DFT results

r2SCAN gives an In atom (bonded to 5 O; 3.77 Å from the defect) at interstitial H (charge +1; as a hydroxyl; nearest metals In at 2.4 Å, In at 2.6 Å, Ga at 2.8 Å, In at 2.8 Å and In at 3.0 Å) in amorphous In-Ga oxide (In:Ga = 3:1) (remark: such values missed their lab check, which had only other elements; a learned potential made the glass; includes a lasting rearrangement of the glass) a ¹¹⁵In quadrupolar coupling constant C_Q of 222 MHz and an EFG asymmetry parameter η of 0.43.
HSE06 on r2SCAN geometries predicts that an In atom (bonded to 6 O; 2.65 Å from the defect) at an O vacancy holding one H (charge -1; as H on metal; the missing O was bonded to 3 In and 1 Ga; nearest metals Ga at 1.9 Å, In at 2.4 Å, In at 2.6 Å, In at 2.7 Å and In at 3.1 Å) in amorphous In-Ga-O with In:Ga = 1:1 (remark: such values missed their lab check, which had only other elements; a learned potential made the glass; it may ionize in a larger cell; metals trap two of the electrons, and in HSE06 such forms are almost never as stable as charge +1; includes a lasting rearrangement of the glass) has a ¹¹⁵In quadrupolar coupling constant C_Q of -195 MHz.
LAK on r2SCAN geometries predicts that an In atom (bonded to 5 O at 2.07 to 2.26 Å) in amorphous In-Zn-O with In:Zn = 2:1 (defect-free, melt-quenched sample 4) (remark: such values missed their lab check, which had only other elements; a learned potential made the glass; the sign means little, as η is near 1) has a ¹¹⁵In quadrupolar coupling constant C_Q of 230 MHz.
r2SCAN with semicore states predicts that an In atom (bonded to 6 O at 2.10 to 2.32 Å) in amorphous In2O3 (defect-free, quenched sample 5) (remark: such values missed their lab check, which had only other elements; a learned potential made the glass) has a ¹¹⁵In quadrupolar coupling constant C_Q of -147 MHz.